Computed values

Q: What does r2SCAN on r2SCAN+rVV10 geometries give for a surface Ru atom (bonded to 9 Ru, and to C of the adsorbate; 1.1 Å below the adsorbate-free surface's top heavy atom) beside the adsorbed product of the step Ru(dmbd)(CO)3 → Ru(dmbd)(CO)2* + CO* (dmbd = 2,3-dimethylbutadiene) on Ru(0001), with a quarter layer of O in hcp hollows (2×2) (coverage 0.99 per nm²) (remark: the product may have lower forms)?
A: The ground-state Bader charge of Ru is 0.11 e and the Bader charge on core-ionised Ru, counting the hole's positive charge is -0.20 e.